First-principles data

When Li5Sr4Mn2N8 in C2 is calculated with r2SCAN (remark: the magnetic order is undecided), the highest magnetic moment on any atom is 1.45 Bohr magnetons, the μ0M is 0.00 T and the magnetic energy difference ΔE = E_other − EFM (lowest-energy other order) is -1 meV per magnetic atom.

We ran r2SCAN on Ba2CdIr3 in R-3m and found that its highest magnetic moment on any atom is 0.22 Bohr magnetons, its μ0M is 0.00 T, its absolute DOS spin polarization at EF is 0.0 % and its magnetic energy difference ΔE = E_other − EFM (lowest-energy other order) is -1 meV per magnetic atom.

We ran r2SCAN+U+rVV10 on Tl3Ni2MnCl9 in R3m and found that its highest magnetic moment on any atom is 4.40 Bohr magnetons, its μ0M is 0.00 T and its magnetic energy difference ΔE = E_other − EFM (lowest-energy other order) is -42 meV per magnetic atom.

We ran r2SCAN on GaMnNi4 in Cmcm and found that its highest magnetic moment on any atom is 3.50 Bohr magnetons, its μ0M is 0.89 T, its absolute DOS spin polarization at EF is 18 % and its magnetic energy difference ΔE = E_other − EFM (lowest-energy other order) is 52 meV per magnetic atom.